First-principles data

r²SCAN run on m-zirconia, substitutional nickel on the zirconium site (Ni_Zr), net spin 2 μB at charge -2 and 1 μB at charge -3 (remark: one charge would lose its carrier to a band) finished: mass-weighted displacement ΔQ between the charge states (-2/-3) = 7.97 amu^½ Å, largest displacement of an atom between the charge states (-2/-3) = 0.96 Å
ωB97M-V//ωB97X-D3(BJ) run on the gas-phase ligand exchange Mo(CH2CHCH2)Cp(CO)2 + Al(CH3)2Cl → MoCpCl(CO)2 + Al(CH2CHCH2)(CH3)2 finished: Eckart tunneling factor at the highest transition state (100 °C) = 1, Eckart tunneling factor at the highest transition state (200 °C) = 1, Eckart tunneling factor at the highest transition state (300 °C) = 1, Eckart tunneling factor at the highest transition state (400 °C) = 1
HSE06 run on alpha-quartz GeO2 (space group P3121), Al on Ge's site, charge 0, spin 1/2, about C1 symmetry, nucleus: Ge with 4 O at 1.73 to 1.75 Å, 3.71 Å from the atom with the most spin (remark: HSE06, which gave the structure, may spread the hole too far) finished: quadrupole coupling eQVzz/h of ⁷³Ge = -14.2 MHz, field-gradient asymmetry η = 0.69, net spin on the atom (in its Voronoi cell) = -0.001 electrons
PBE0-D3(BJ) on r²SCAN+rVV10 geometries run on a-Hf2Si2O5N2, reaction Hf-O + H2 → Hf-H + H-O of one molecule with one Hf-O bond, at one 2.21 Å bond picked for a low transition state, with the attacked Hf bonded to 6 O, and the leaving O to 3 Hf at angles of 99° and 137° to the bond (remark: the same calculation in r2SCAN+rVV10 missed its lab check on reaction energies; a learned potential made the glass; other bonds change too; the search is unsure in glasses with a metal; the attacked bond doesn't fully break) finished: reaction energy (from the free gas and the empty glass, negative if favourable) = 0.11 eV
r²SCAN+rVV10 run on cristobalite-like germanium diselenide (space group I-42d), substitutional scandium on the germanium site (Sc_Ge) finished: Bader charge of the Sc atom (defect charge +1) = 1.77 e, Bader charge of the Sc atom (defect charge -1) = 1.75 e
r²SCAN run on In-Zn-O in the amorphous phase (In:Zn at. ratio 2:1), O atom (bonded to 3 In and 1 Zn; 2.87 Å from the defect) (the lower in coupling of 2 such) at interstitial H (charge -1; as H on metal; nearest metals In at 1.8 Å, In at 2.0 Å, Zn at 2.9 Å, Zn at 3.1 Å and In at 3.4 Å) (remark: such values missed their lab check; a learned potential made the glass; usually not the lowest form at this charge) finished: quadrupole coupling C_Q of ¹⁷O = -0.32 MHz, field-gradient asymmetry η = 0.28
DD-RSH-CAM run on hafnium oxide (space group P42/nmc), substitutional magnesium on the hafnium site (Mg_Hf) finished: transition level above valence band (+2/0) = 2.27 eV, transition level below conduction band (+2/0) = 5.08 eV
G0W0@ωB97X-D3(BJ)//ωB97X-D3(BJ) run on gaseous VCp, name: (cyclopentadienyl)vanadium (remark: not checked against measurements) finished: binding energy of occupied level 1 (counted from the highest, with levels of like energy grouped) = 5.9 eV, binding energy of occupied level 2 (counted from the highest, with levels of like energy grouped) = 8.1 eV, binding energy of occupied level 3 (counted from the highest, with levels of like energy grouped) = 8.7 eV, binding energy of occupied level 4 (counted from the highest, with levels of like energy grouped) = 9.4 eV, binding energy of occupied level 5 (counted from the highest, with levels of like energy grouped) = 9.6 eV, binding energy of occupied level 6 (counted from the highest, with levels of like energy grouped) = 13.5 eV
harmonic transition-state theory on RPBE//rev-vdW-DF2 run on reaction TaH2(NH3)Cp2* → TaH(NH3)Cp2* + H* on N-terminated ε-TaN(10-11) (remark: an adsorbate's ring lies on the surface, and has nearly left its metal) finished: log10 of the forward rate constant in s⁻¹ (200 °C) = 9.6, log10 of the forward rate constant in s⁻¹ (300 °C) = 10.3, log10 of the forward rate constant in s⁻¹ (400 °C) = 10.7, log10 of the backward rate constant in s⁻¹ (300 °C, per site at unit coverages) = 7.6
TASK on r²SCAN geometries run on β-Ga2O3:Ce (C2/m, [Ce] = 6.3×10²⁰ cm⁻³, on 1.67% of Ga sites), periodic array of neutral dopants, site beside 6 O, at the undoped r2SCAN lattice, no spin-orbit coupling (remark: not checked against measurements; dopant states pin the Fermi level, so the carrier count is an estimate) finished: share of the conduction band edge on Ce = 0.3 %, spin splitting of the conduction band edge (minority minus majority) = 0.003 eV
HSE06 run on α-Al2O3 (space group R-3c), interstitial Rh, charge +1, spin 1, about S6 symmetry, nucleus: Al with 6 O at 1.82 to 2.09 Å and 1 Rh at 2.24 Å, 2.24 Å from the atom with the most spin, mean of 2 alike finished: quadrupole coupling eQVzz/h of ²⁷Al = -5.55 MHz, field-gradient asymmetry η = 0.00, net spin on the atom (in its Voronoi cell) = -0.012 electrons, net s spin on the atom (in its PAW sphere) = -0.004 electrons, net p spin on the atom (in its PAW sphere) = -0.005 electrons, net d spin on the atom (in its PAW sphere) = -0.002 electrons
ωB97X-D3(BJ) run on gas-phase oxidative addition IrCp + NH3 → IrH(NH2)Cp finished: N-H distance (broken bond, in the product) = 2.33 Å, N-H Mayer bond order (broken bond, in the product) = 0.02, Ir-N distance (new bond in the product) = 1.89 Å, Ir-N Mayer bond order (new bond in the product) = 1.22, Ir-H distance (new bond in the product) = 1.60 Å, Ir-H Mayer bond order (new bond in the product) = 0.93
r²SCAN run on diplatinum silicide (space group I4/mmm), rearranged defect originating from N_Pt (remark: a host atom left its site as it relaxed) finished: relaxation volume (216-site supercell) = -3.5 Å³, distance from the defect atom to the nearest Si atom = 1.74 Å, distance from the N defect atom to the center of the site where it began = 0.93 Å, Bader charge of the N defect atom = -1.81 e
r²SCAN molecular dynamics run on aluminum fluoride, PKA on the Al sublattice, α-AlF3 structure, bonded to 6 F, 176-atom cell at 0 K, kicked about 3° off [10-10], 40° from pointing at a bonded neighbour, on a line that passes 1.1 Å from the F atom 1.4 Å ahead finished: greatest kinetic energy of any other atom (after a recoil of 88.7 eV) = 22.0 eV
PBEsol on r²SCAN geometries run on extra W atom in borosilicate glass with four B to 15 Si, mean over cells' lowest sites (remark: not checked against measurements; the glass is a bond-switching model) finished: transition level above valence band (+3/+2) = 0.38 eV, transition level above valence band (+2/+1) = 0.74 eV, transition level above valence band (+1/0) = 2.49 eV
DD-RSH-CAM run on beta-gallium oxide (space group C2/m), substitutional phosphorus on the oxygen site (P_O), on the 4i site with 3 Ga neighbours at a mean 1.87 Å (remark: this charge state isn't settled) finished: distance from the P atom to its nearest neighbour, O (charge +7) = 1.52 Å, displacement of the P atom from the lattice site (charge +7) = 2.59 Å, displacement of the P atom from the lattice site (charge +5) = 1.69 Å